First-principles data

Task: estimate the HISS result for O₂ as a molecular interstitial in a low-density model of amorphous InGaZnO₄ at 5.53 g/cm³ (void-adjacent site whose q = 0 configuration is triplet O₂ with neither O metal-bound) (remark: a learned potential made the glass; not checked against measurements, and a related check on crystals missed; one site in one model; includes a lasting rearrangement of the glass).
Answer: transition level below conduction band (0/-2) 0.78 eV and transition level below conduction band (-1/-2) 0.50 eV